Within DFT-PBEsol, ordered Zr₀.₅Ti₀.₅O₂ (P2₁, #4) is found to have a V/N of 10 Å³/atom.